Calculations on an interstitial H atom complexed with substitutional Al on the Y site in cubic yttrium oxide (space group Ia-3) (charge +2, spin 1/2, on the Y site with 6 O at a mean 2.28 Å, about C1 symmetry, nucleus: Y with 6 O at 2.23 to 2.37 Å, 2.25 Å from the atom with the most spin) with r2SCAN on HSE06 geometries (remark: the isotropic part lacks core polarization) yield an isotropic HFCC of ⁸⁹Y of 8.61 MHz and an Y-89 axial HFCC b (A∥ = a_iso + 2b) of 0.19 MHz.